Q: What does HSE06+D3 give for Na2H6PtO6 [P-3]?
A: The calculated smallest direct gap is 4.577 eV.

Task: estimate the BEEF-vdW result for PdNi2Ag3In9 [P3m1].
Answer: density of states within about 0.4 eV of the Fermi level 0.321 states/eV per atom

Q: What does GGA-PBEsol give for a neutral Hf-on-Y antisite defect in YHfCo4 [F-43m] (24-atom cell) (remark: doubtful: two programs disagree under PBEsol)?
A: The net spin moment of the cell is 8.692 μB.

Task: estimate the r²SCAN result for the (1 1 0) face of Sc2Au3Ag [P4mm] (12.4 Å film).
Answer: surface energy 1.20 J/m2

Task: estimate the HSE result for a neutral Hf vacancy (site 1 of 4) in Hf4Zr2C3N3 [Pmm2] (24-atom cell, from the pure elements) (remark: doubtful: it includes the strain energy of another functional's geometry).
Answer: formation energy 6.62 eV

Task: estimate the TASK result for an ultrathin sheet of GaAlSe3 [Cmc21] (3 layers).
Answer: ionization energy 6.38 eV

Task: estimate the rVV10 result for WMoSSe3 [Pmc21].
Answer: lowest optical phonon at the zone centre (negative if imaginary) 22.69 cm⁻¹

Task: estimate the r²SCAN+rVV10 result for a neutral Te vacancy (site 7 of 7) in ScGeSb3Te7 [P3m1] (36-atom cell).
Answer: mean outward shift of the defect site's first shell of neighbours -0.162 Å and largest shift of a host atom 0.162 Å

Task: estimate the DD-RSH-CAM result for a neutral native P interstitial in Al3PAs2 [I-4m2] (30-atom cell) (remark: doubtful: the moment doesn't fit the electron count, so bands are partly filled on this k-mesh).
Answer: calculated widest gap near the Fermi level 0.882 eV, calculated gap between filled and empty levels 0.000 eV, net spin moment of the cell 0.501 μB and largest spin moment on one atom 0.109 μB

Task: estimate the GGA-PBEsol result for a neutral Ag vacancy in CaAgZnSi2 [I-4m2] (25-atom cell, from the pure elements).
Answer: formation energy 1.01 eV

Task: estimate the r²SCAN result for substitutional Br on the Se site in Ga2Se2Te [I41md] (1 in 16) (remark: doubtful).
Answer: substitution energy 1.38 eV

Q: What does r²SCAN+rVV10 give for a neutral In vacancy (site 3 of 4) in In4Ga3As7 [P1] (28-atom cell, from the pure elements) (remark: doubtful: it includes the strain energy of another functional's geometry)?
A: The formation energy is 3.70 eV.